Calculated properties

Within hybrid DFT (HSE06), Y6AlTe2 (10-10) [P-62m, hexagonal] (7.1 Å thin film) is found to have a calculated band gap of 0.00 eV.

Within hybrid DFT (HSE06), the (010) surface of BaAsF [C2/m] (8.9 Å film) is found to have a calculated band gap of 0.74 eV.